Computed values

CaRu2GeN (space group Cmcm) by r²SCAN → net spin moment 0.0 μB per atom
SrTiF6 (space group R-3) by r²SCAN → net spin moment 0.0 μB per atom
LaZn2 (space group Fd-3m) by DFT-LDA → net spin moment 0.0 μB per atom
Co4Zn3Ge3 (space group I4/mmm, no. 139) by r²SCAN → net spin moment 0.0 μB per atom
Sr2NiNbO6 (space group R-3, no. 148) by r²SCAN (remark: the magnetic order is undecided) → net spin moment 0.0 μB per atom
KNb2Se4 (space group Pmm2, no. 25) by r²SCAN → net spin moment 0.1 μB per atom
Mg15Os6Sb2H36 (space group P-3m1, no. 164) by r²SCAN → net spin moment 0.0 μB per atom
Y6WO12 (space group R-3, no. 148) by r²SCAN → net spin moment 0.0 μB per atom
BaIn2SiSe6 (space group I422, no. 97) by r²SCAN+rVV10 → net spin moment 0.0 μB per atom
Pb4ZnF10 (space group Fmm2, no. 42) by r²SCAN → net spin moment 0.0 μB per atom
PaO2 (space group Fm-3m) by GGA-PBE → net spin moment 0.0 μB per atom
γ-ZrH (space group P42/mmc) by r²SCAN+rVV10 → net spin moment 0.0 μB per atom